Simulation summary

| compound | system | functional | remark | quadrupole coupling C_Q of ¹¹⁵In [MHz] |
|---|---|---|---|---|
| amorphous phase of InGaZnO4 (3 K/ps quench) | In atom (bonded to 6 O; to 5 O without the defect; 2.85 Å from the defect) at interstitial H (charge +1; as a hydroxyl; nearest metals Zn at 2.3 Å, In at 2.7 Å, In at 2.7 Å, In at 2.8 Å and Zn at 3.0 Å) | LAK on r2SCAN geometries | such values missed their lab check, which had only other elements; a learned potential made the glass | -191 |